{"compound": "CuCo₆Ti₅", "space_group": "C2/m, #12", "system": "neutral titanium-site vacancy (site 1 of 3), 24-atom cell", "method": "HSE06", "density of states within about 0.4 eV of the Fermi level [states/eV per atom]": 0.331}
{"compound": "Pt₄SrBa₈", "space_group": "P1̄, #2", "system": "neutral barium interstitial, 26-atom cell", "method": "optPBE-vdW", "density of states within about 0.4 eV of the Fermi level [states/eV per atom]": 0.763}
{"compound": "YB₂C", "space_group": "Pbam, #55", "method": "r2SCAN+SOC", "density of states within about 0.4 eV of the Fermi level [states/eV per atom]": 0.193}
{"compound": "Ga₅IrHf", "space_group": "P4/mmm, #123", "system": "gallium-site germanium (12-fold site), 20% Ge", "method": "r2SCAN", "density of states within about 0.4 eV of the Fermi level [states/eV per atom]": 0.328}
{"compound": "RuWTi₂", "space_group": "P4/mmm, #123", "method": "vdW-DF2", "density of states within about 0.4 eV of the Fermi level [states/eV per atom]": 0.857}
{"compound": "TiCu2Al", "space_group": "Fm-3m", "method": "LDA", "density of states within about 0.4 eV of the Fermi level [states/eV per atom]": 0.474}
{"compound": "ordered PtS₀.₂₅Se₁.₇₅", "space_group": "P3m1, #156", "method": "r2SCAN+rVV10+SOC", "density of states within about 0.4 eV of the Fermi level [states/eV per atom]": 0.185}
{"compound": "GaZn₈Mg₃", "space_group": "Cm, #8", "system": "neutral zinc-site vacancy (site 4 of 6), 36-atom cell", "method": "HSEsol", "density of states within about 0.4 eV of the Fermi level [states/eV per atom]": 0.257}
{"compound": "Pt₄IrMg₅", "space_group": "P4/mmm, #123", "method": "r2SCAN", "remark": "doubtful", "density of states within about 0.4 eV of the Fermi level [states/eV per atom]": 0.332}
{"compound": "NiAu2In", "space_group": "P4/mmm", "system": "Pt substituting for Au, 1 in 16", "method": "r2SCAN+rVV10", "density of states within about 0.4 eV of the Fermi level [states/eV per atom]": 0.435}
{"compound": "AlCu₃", "space_group": "I4/mmm, #139", "system": "copper-site palladium (site 2 of 2), 4.17% Pd", "method": "r2SCAN", "density of states within about 0.4 eV of the Fermi level [states/eV per atom]": 0.277}
{"compound": "CsCl-type RhIn", "space_group": "Pm-3m", "method": "LDA", "density of states within about 0.4 eV of the Fermi level [states/eV per atom]": 0.497}
{"compound": "InAuMg₂", "space_group": "P4/mmm, #123", "system": "magnesium-site copper, 1 in 16", "method": "r2SCAN+SOC", "density of states within about 0.4 eV of the Fermi level [states/eV per atom]": 0.316}
{"compound": "Al₅Ni", "space_group": "I4/mcm, #140", "system": "aluminum-site silicon (10-fold site), 1 in 40", "method": "optB86b-vdW", "density of states within about 0.4 eV of the Fermi level [states/eV per atom]": 0.291}
{"compound": "Cu₆Ta₇", "space_group": "R3̄m, #166", "system": "tantalum-site zirconium (12-fold site), 1 in 28", "method": "HSE06", "density of states within about 0.4 eV of the Fermi level [states/eV per atom]": 0.548}
{"compound": "Ti₂Ba₂O₅", "space_group": "P4/mmm, #123", "method": "optB88-vdW", "density of states within about 0.4 eV of the Fermi level [states/eV per atom]": 0.391}